DFT results

Q: What does BEEF-vdW give for Zr4AgZn in P4/mmm (remark: doubtful: it includes the strain energy of another functional's geometry)?
A: The formation energy is -0.13 eV per atom.

Q: What does PET-OMat-S (machine-learned potential) give for Vac_V⁰ in V₃Ag₂SbS₆ in P-62m (36-atom cell, chemical potentials of the pure elements)?
A: The formation energy is 4.64 eV.

Task: estimate the DFT-HSE06 result for V_Ba⁰ in Ba₄SrSn₃O₁₂ in Im-3m (40-atom cell, chemical potentials of the pure elements) (remark: doubtful: it includes the strain energy of another functional's geometry).
Answer: formation energy 10.65 eV

Task: estimate the r2SCAN-L result for D019 MoCo₃ in P6₃/mmc.
Answer: density of states within about 0.4 eV of the Fermi level 0.830 states/eV per atom, spin polarisation near the Fermi level 1.62 % and largest spin moment on one atom 0.441 μB

Task: estimate the DFT-r2SCAN result for the (010) BiSb₃Te₆ surface in Imm2 (12.6 Å thick film) (remark: doubtful: the cells may differ in a second way, such as a distortion that only some of them made, so their differences needn't come from the stated change).
Answer: surface energy -0.07 J/m²

Task: estimate the DFT-r2SCAN result for a neutral Cl vacancy (site 1 of 2) in Ag2PbSnCl6 in R3 (30-atom cell).
Answer: net spin moment of the cell 1 μB and largest spin moment on one atom 0.119 μB

Task: estimate the DFT-PBEsol result for the (110) surface of FeB-type TiSi in Pnma (7.9 Å film).
Answer: surface energy 2.10 J/m²

Task: estimate the DFT-r2SCAN result for Pd_Si in fluorite-type cobalt disilicide in Fm-3m (1-in-32 replacement).
Answer: density of states within about 0.4 eV of the Fermi level 0.374 states/eV per atom

Q: What does DFT-r2SCAN give for Ta_W (next to 2 Ge and 8 Si) in ordered W₀.₅Mo₀.₅Ge₀.₅Si₁.₅ in P4/mmm (1-in-8 replacement)?
A: The substitution energy is -0.35 eV.

Q: What does PBEsol+D3(BJ) give for Hᵢ⁰ in RbKAuP in Ama2 (calculated in a cell of 32 atoms)?
A: The calculated widest gap near the Fermi level is 0.834 eV and the calculated gap between filled and empty levels is 0.000 eV.

Task: estimate the DFT-HSE06 result for W_Nb (site 2 of 2) in Ti₂Si₃Nb₂C₇ in Cm (1-in-6 replacement) (remark: doubtful: it includes the strain energy of another functional's geometry).
Answer: substitution energy 1.12 eV

Q: What does DFT-HSE06 give for Pt_Rh in Ba₆RhPd₂Au in R3 (1-in-4 replacement) (remark: doubtful: the cells may differ in a second way, such as a distortion that only some of them made, so their differences needn't come from the stated change)?
A: The substitution energy is -1.27 eV.

Q: What does DFT-HSE06 give for Te_Zn⁰ in ordered Cd₀.₅Zn₀.₅Se₀.₅Te₀.₅ in I2₁2₁2₁ (32-atom cell, chemical potentials of the pure elements) (remark: doubtful: it includes the strain energy of another functional's geometry)?
A: The formation energy is 3.18 eV.

Q: What does SevenNet-l3i5 (machine-learned potential) give for S_As in ordered Cs₁.₅Li₁.₅As in R-3m (1-in-8 replacement)?
A: The substitution energy is -1.82 eV.

Task: estimate the MACE-MPA-0 (machine-learned potential) result for Rh₈Ni in I4/mmm.
Answer: bulk modulus 278 GPa

Task: estimate the DFT-HSE06 result for Cr_Cd in wurtzite-stannite Cu₂CdSiS₄ (1-in-4 replacement).
Answer: substitution energy 0.07 eV